[r2SCAN meta-GGA] a regular Si-O bond near the interface of amorphous Al2O3 on amorphous SiO2, 0.4 Å into the amorphous Al2O3 from interface 1, total charge 0, reaction: Si-O + H2 → Si-H + H-O (remark: one path at one site in one model; not checked against measurements): reaction energy = 0.83 eV
[r2SCAN meta-GGA] an As dangling bond (backed by one As, one Ga and one In) near the interface of Al2O3 on As-terminated In0.5Ga0.5As(001), 1.3 Å into the In0.5Ga0.5As from interface 1, the upper As-terminated (001) face of In0.5Ga0.5As against Al2O3, total charge 0, reaction: among the atoms of As• + HCl, a step that breaks Al-O and Cl-H and forms As-H, Al-Cl, O-Al, O-Al, Al-O and Al-Cl (remark: one path at one site in one model; may include a change elsewhere in the stack; the start is hardly a minimum; not checked against measurements): reaction energy = -2.11 eV
[LC-ωPBE] •Si≡(Ge,O,Si) dangling bond near the interface of the HfO2/SiO2/Si0.5Ge0.5(001) stack with the Si0.5Ge0.5 strained to Si, 0.4 Å into the Si0.5Ge0.5 from interface 4, the lower (001) face of Si0.5Ge0.5 against SiO2, total charge 0, reaction: among the atoms of Si• + HF, a step that breaks Hf-F and forms Si-F (remark: one path at one site in one model; the reactants have a lower arrangement; the products have a lower arrangement; not checked against measurements): reaction energy = 0.78 eV
[r2SCAN+rVV10] regular Si-O bond near the SiO2/Si(001) interface, 0.7 Å into the amorphous SiO2 from interface 1, total charge 0, reaction: Si-O + NH3 → Si-NH2 + H-O (remark: one path at one site in one model; the bonds that change differ from those named; not checked against measurements): reaction energy = 1.64 eV